{"compound": "gaseous LaH3", "system": "name: lanthanum trihydride", "method": "ωB97M-V//ωB97X-D3(BJ)", "La 5d weight in the excess-electron MO of the relaxed anion [%]": 41, "La 6s weight in the excess-electron MO of the relaxed anion [%]": 31, "excess-electron MO fraction outside the free atoms' occupied AO shells (optimized anion) [%]": 26, "r.m.s. radius of the attached electron's orbital in the geometry-optimised anion [Å]": 2.6}
{"compound": "gaseous LaCl2(NCO)", "system": "name: dichloro(isocyanato)lanthanum", "method": "ωB97M-V//ωB97X-D3(BJ)", "La 5d weight in the excess-electron MO of the relaxed anion [%]": 46, "La 6s weight in the excess-electron MO of the relaxed anion [%]": 43, "excess-electron MO fraction outside the free atoms' occupied AO shells (optimized anion) [%]": 11, "r.m.s. radius of the attached electron's orbital in the geometry-optimised anion [Å]": 2.3}
{"compound": "gaseous LaCl3(AsH3)", "system": "name: (arsine)trichlorolanthanum", "method": "ωB97M-V//ωB97X-D3(BJ)", "La 5d weight in the excess-electron MO of the relaxed anion [%]": 48, "La 6s weight in the excess-electron MO of the relaxed anion [%]": 28, "H 1s weight in the excess-electron MO of the relaxed anion [%]": 5, "excess-electron MO fraction outside the free atoms' occupied AO shells (optimized anion) [%]": 13, "r.m.s. radius of the attached electron's orbital in the geometry-optimised anion [Å]": 2.4}
{"compound": "gaseous LaHCl2", "system": "name: dichlorohydridolanthanum", "method": "ωB97M-V//ωB97X-D3(BJ)", "La 5d weight in the excess-electron MO of the relaxed anion [%]": 44, "La 6s weight in the excess-electron MO of the relaxed anion [%]": 39, "excess-electron MO fraction outside the free atoms' occupied AO shells (optimized anion) [%]": 16, "r.m.s. radius of the attached electron's orbital in the geometry-optimised anion [Å]": 2.4}